First-principles data

| compound | symmetry | functional | lowest-lying empty 4f level position calculated with r2SCAN + Hubbard U [eV] | energy position of the topmost occupied 4f state from r²SCAN+U [eV] |
|---|---|---|---|---|
| Eu3BN2Br3 | R-3m | r2SCAN+U, with Eu²⁺ and U = 5 eV | 9.6 | -0.7 |
| Ba2EuO3 | P-3m1 | r2SCAN+U, with Eu²⁺ and U = 5 eV | 12.5 | 2.0 |